Computed values

ThFe2Co3 [Cmmm] by r²SCAN → net magnetic moment μ 1.50 μB/atom